r2SCAN on r2SCAN+rVV10 geometries run on bare W(110) surface, surface W atom (bonded to 10 W, and to F and B of the adsorbate; 0.1 Å above the adsorbate-free surface's top heavy atom; one of 3 alike) beside intact adsorbed BF3, surface coverage 0.88 nm⁻² finished: Bader atomic charge q(W) in the electronic ground state = 0.21 e, Bader atomic charge q(W) in the core-hole final state, hole charge counted = -0.37 e, CLS_max − CLS_min for W 4f7/2 over like atoms (initial state) = 0.18 eV
r²SCAN run on TaN (P-62m), W migration by the interstitial mechanism finished: QTAIM charge of W in the ground-state configuration = -0.18 e, local magnetic moment on W in the most stable configuration = 0 μ_B, relaxation volume in the lowest-energy state = 22.4 Å3, nearest tungsten-nitrogen separation in the lowest-energy state = 2.15 Å, nearest tungsten-tantalum separation in the lowest-energy state = 2.35 Å
r²SCAN run on W(110)-electrode/monoclinic HfO2(010)/W(110)-electrode structure, W atom (bonded to 1 O at 2.17 Å and 10 W at 2.71 to 3.22 Å; bonded to the added O; 2.2 Å into the electrode from the electrode's outer plane) at interstitial O (2.5 Å into the electrode from the electrode's outer plane) in a stack (remark: one small model of the interface) finished: net atomic charge of W from Bader analysis of the ground state = 0.22 e
r²SCAN run on NbB2 (P6/mmm), vacancy-assisted tungsten migration, substitutional on the Nb site, paired with V_Nb finished: Bader atomic charge of tungsten in the transition-state configuration = 0.89 e, W magnetic moment at the saddle point = 0 μ_B, V_rel (saddle point) = 1.6 Å3, d_min(W-B) at the TS = 2.26 Å, d_min(W-Nb) at the TS = 2.59 Å
r2SCAN on r2SCAN+rVV10 geometries run on MgO(111) after surface hydroxylation, with 13.1 OH/nm² in bridging positions, W atom (bonded to 6 F, and to O of the surface) of intact adsorbed WF6, surface coverage 1.09 nm⁻² (remark: at best metastable, as a reacted form is lower; a bond of the surface opens) finished: Bader atomic charge q(W) in the electronic ground state = 3.34 e